First-principles data

Q: What does mBEEF give for Ge substituting for In in Mg2Ni3In3 [P63/mcm] (1 in 12)?
A: The DOS near EF (about ±0.4 eV) is 0.361 states/eV per atom.

Task: estimate the rVV10 result for a freestanding sheet of monoclinic Hf₂NbTe₆ [C2/m] (2L).
Answer: DOS near EF (about ±0.2 eV) 0.540 states/eV per atom

Task: estimate the DFT (PBEsol) result for a (100)-oriented surface of tetragonal CoFePt₂ [I4/mmm] (9.4 Å slab).
Answer: E_surf 2.57 J/m^2

Q: What does PBEsol+U give for the (010) surface of In2MnNiO6 [P21/c] (5.3 Å film)?
A: The total magnetic moment per atom is 0.50 μ_B/atom.

Task: estimate the DD-r2SCANH result for triclinic Cd₃Cl₈K₃O [P1] (two dopants in close proximity) (remark: doubtful).
Answer: calculated max. energy gap near EF 3.797 eV

Task: estimate the HSEsol result for PtAu [Cmmm].
Answer: DOS near EF (about ±0.2 eV) 0.406 states/eV per atom and average band velocity magnitude at EF 9.204 10⁵ m/s

Q: What does vdW-DF-C09 give for a (100)-oriented surface of monoclinic Au₃In₂Pd₂ [C2/m] (8.6 Å slab)?
A: The vacuum work function is 4.60 eV.

Task: estimate the DFT (PBEsol) result for a (001)-oriented surface of cubic cadmium oxide (CdO) [Fm3̄m] (7.1 Å slab).
Answer: DOS near EF (about ±0.2 eV) 0.162 states/eV per atom

Task: estimate the DFT (PBEsol) result for the (100) surface of Bi2Se2Te [Immm] (12.7 Å film).
Answer: VBM depth below vacuum 5.22 eV

Q: What does optPBE-vdW give for a sheet of InSbGeTe4 [R3m] (1 layer) (remark: doubtful)?
A: The VBM depth below vacuum is 5.51 eV.

Q: What does HSE06 hybrid DFT give for trigonal HgSe₄Zn₃ [P3m1]?
A: The cell volume per atom is 24.7 Å^3/atom.

Q: What does r2SCAN meta-GGA give for monoclinic Al₃As₅Ga₂InP [Cm]?
A: The Al–neighbour distance averaged over the 4 closest atoms is 2.452 Å and the Ga–neighbour distance averaged over the 4 closest atoms is 2.456 Å.

Task: estimate the MACE-MPA-0 (machine-learned potential) result for a neutral vacancy on the tantalum sublattice (V_Ta) in cubic AlCoLiTa [F4̄3m] (32-atom cell, μi = μi(pure element)).
Answer: formation energy E_f 1.39 eV

Task: estimate the vdW-DF-C09 result for a neutral Se vacancy (next to 3 Ti) in TiMo3Se2Te6 [P3m1] (36-atom cell) (remark: doubtful: a reported test of magnetic order or of stability may not show what is said of it).
Answer: DOS near EF (about ±0.4 eV) 0.185 states/eV per atom

Task: estimate the r2SCAN meta-GGA result for tetragonal MgPb₅S₂Se₃Te [I4mm].
Answer: cell volume per atom 28.4 Å^3/atom

Q: What does r2SCAN+SOC give for Zn substituting for Al in CaAu2Al [Pnma] (1 in 8)?
A: The DOS near EF (about ±0.4 eV) is 0.327 states/eV per atom.